DFT results

crystal & symmetry & system & theory & remark & result & measured \\
\hline
CLYC (CLYC) & - & +2% strain along [110], no Poisson relaxation & r²SCAN & - & energy relative to the unstrained cell 1.397 meV/atom; uniaxial stress, positive in tension 0.745 GPa & - \\
LaYBr3Cl3 & P-6, #174 & ε_biax = +2.25% in the (0001) plane, all other strains zero & LDA & doubtful & hole mass (harmonic mean over directions) 1.053 m_e & - \\
lead fluoride & P4_2/mnm, #136 & - & PBEsol & - & static dielectric constant 16.8 & PbF2 (cubic, Fm-3m): static permittivity = 29.3 \\
RuSi2 & Fm-3m & - & PBEsol & - & density of states within about 0.2 eV of the Fermi level 0.739 states/eV per atom; mean Fermi velocity 5.619 10⁵ m/s & - \\
ordered LiTa0.5Nb0.5O3 & R3, #146 & R3 ordered phase, 23% dissimilar pairs & PBEsol & - & energy relative to the R3 order with 100% unlike pairs 165.2 meV/atom & - \\
ordered Au3Ga0.5Al0.5H6 & R-3m, #166 & at 1 GPa & rev-vdW-DF2 & - & volume 13.1 Å³/atom & - \\
CsLaIrO4 & I4mm, #107 & - & PBE & - & formation energy -1.62 eV/atom & - \\
ZrMoN2 & P-6m2 & - & vdW-DF-cx & - & volume 12.7 Å³/atom & - \\